AsAuCs₂ (Cmcm, orthorhombic) was studied in HLE17, where its average electron effective mass equals 0.49 mₑ.
Within hybrid DFT (HSE06), In₄PdZn (P4/mmm, tetragonal) is found to have a calculated energy band gap of 0.0 eV.
Within DFT (r2SCAN), GeLi₂Se₂Te (Imm2, orthorhombic) (ε_biax = -1.5% in the (001) plane) is found to have a lowest zone-center optical phonon frequency (negative if imaginary) of 54.82 1/cm, an average high-frequency dielectric constant of 5.789 and a long-wavelength refractive index n∞ averaged over polarisation directions of 2.406.
Al₄As₃In₂N₃ (P3m1, trigonal) was studied in MACE-MPA-0 (machine-learned potential), where its volume per atom equals 18 Å³/atom.
Within optB88-vdW, AgAuRhY (Pmmm, orthorhombic) is found to have a DOS near EF (about ±0.2 eV) of 0.134 states/eV per atom.
BaP₂Ti (R3̄m, rhombohedral) (in the unit cell of BaZrP₂) was studied in hybrid DFT (HSE06) (remark: without LO-TO splitting), where its ω_max(Γ) equals 280 1/cm.
Within HLE17, Mg4BiSbN6 (Cm) is found to have a hole eff. mass (directional harmonic avg.) of 0.635 mₑ.
Within DFT (PBEsol), Mo₃NbTi (R3m, rhombohedral) is found to have a compression modulus of 223 GPa.
Within DFT (r2SCAN), AlGaN₄Sc₂ (P3m1, trigonal) is found to have a hole eff. mass (directional harmonic avg.) of 3.549 mₑ.
Al₃Ga₂N₄P (R3m, rhombohedral) was studied in SevenNet-0 (machine-learned potential), where its volume per atom equals 13 Å³/atom.
AlBP2 (R3m) (at 6 GPa) was studied in DFT (r2SCAN), where its volume per atom equals 15 Å³/atom.
AlCaCu₂S₄ (I4̄2m, tetragonal) (in the unit cell of CaAg₂AlS₄) was studied in HSEsol+SOC (remark: doubtful: the average over energy may be far from the value at the Fermi level itself, and can even change the other way), where its DOS near EF (about ±0.2 eV) equals 0.304 states/eV per atom.
Within hybrid DFT (HSE06), B₄Mo₃Ti (Pmm2, orthorhombic) is found to have a DOS near EF (about ±0.2 eV) of 0.280 states/eV per atom, a Hill shear modulus of 227.4 GPa, an E_VRH of 549.5 GPa, a ν_VRH of 0.208, an aggregate compressional wave velocity VP of 8.915 km/s and an aggregate shear-wave velocity VS of 5.410 km/s.
Within DFT (PBEsol), AsMgPSn (I2₁2₁2₁, orthorhombic) is found to have a volume per atom of 26 Å³/atom.
Within DFT (PBEsol), Al₂Au₂Se₃Te (C2, monoclinic) (P = 4 GPa) (remark: doubtful) is found to have an εs of 16.
Within vdW-DF-cx, In3Al2N2P3 (R3m) (remark: doubtful: it includes the strain energy of another functional's geometry) is found to have an enthalpy of formation of -0.3 eV/atom.
Within DFT (PBEsol), GeSiTa (P4/mmm, tetragonal) is found to have a volume per atom of 15 Å³/atom.
Pd₂Ta (Cmcm, orthorhombic) (ε_biax = -0.8% in the (001) plane) was studied in DFT (PBEsol), where its longest Ta–neighbour distance in the first coordination sphere equals 2.790 Å and its ε⊥ (normal to the (001) plane) equals 0.790 %.
Al₄CuPtTi₂ (Amm2, orthorhombic) was studied in r2SCAN+SOC, where its enthalpy of formation equals -0.6 eV/atom.
Within DFT (r2SCAN), Ac₃Cs₂KTe₆ (C2/m, monoclinic) is found to have a cell length a of 8.479 Å, a cell length b of 14.68 Å, a cell length c of 9.191 Å, a crystallographic density Dx of 5.342 g/cm³, an average distance from each atom to its closest neighbor of 3.462 Å and an angle between the a and c axes of the conventional cell of 107.9 degrees.
Within DFT (r2SCAN), O₅Sb₂ (Fdd2, orthorhombic) (ε_biax = +2% in the (001) plane) (remark: doubtful: two programs disagree under PBEsol) is found to have a strain energy per atom of 4.005 meV atom⁻¹ and a mean in-plane stress (negative in compression) of 2.122 GPa.
Within HSEsol, In₄N₂PSb (P3m1, trigonal) (-3% biaxial strain parallel to (0001), zero out-of-plane strain) is found to have a calculated energy band gap of 0.0 eV.
Within hybrid DFT (HSE06), GdB6 (Pm-3m) (remark: without LO-TO splitting) is found to have an ω_max(Γ) of 1351 1/cm. In experiments on it, the highest zone-centre phonon is 1279 cm⁻¹ (A1g mode, Raman).
Within HISS+SOC, BaIrRhO6 (P312) (+0.5% uniaxial strain along [0001]) (remark: doubtful) is found to have a calculated Eg^dir of 0.511 eV.
La₂O₃Y (P3̄m1, trigonal) was studied in DFT (r2SCAN), where its DOS near EF (about ±0.2 eV) equals 0.466 states/eV per atom.
Within r2SCAN-L, Cu₂InNi (P4/mmm, tetragonal) is found to have an enthalpy of formation of 0.0 eV/atom.
CNTi₂ (P6₃/mmc, hexagonal) was studied in DFT (PBEsol), where its volume per atom equals 10 Å³/atom.
Within HSE12s, Ag₄TiY (Cmmm, orthorhombic) (in the unit cell of YScAg₄) (remark: doubtful: the cells may be in different spin or electronic states, so their differences needn't come from the stated change) is found to have a DOS near EF (about ±0.2 eV) of 0.378 states/eV per atom, a spin polarization near the Fermi level of -1.71 % and a maximum local spin moment of 1.627 Bohr magnetons.
Y2O3 (P63/mmc) was studied in DFT (PBEsol), where its lowest zone-center optical phonon frequency (negative if imaginary) equals -47.91 1/cm.
NTiV (P4/nmm, tetragonal) was studied in DFT (r2SCAN), where its resistivity ρ at 300 K equals 16 μΩ cm.
Within MACE-MPA-0 (machine-learned potential), AgCu₂Gd₃O₆ (C2/m, monoclinic) is found to have a Hill shear modulus of 33.31 GPa, an E_VRH of 90.97 GPa, a maximum phonon frequency at Γ (simulation cell) of 603.6 1/cm, a ΔE_mix vs. R3̄m GdCuO₂ and R3̄m GdAgO₂ of 13.35 meV atom⁻¹, a ν_VRH of 0.365 and an aggregate compressional wave velocity VP of 4.878 km/s.
LiNaO₂ (P6̄m2, hexagonal) was studied in DFT (PBEsol), where its volume per atom equals 11 Å³/atom.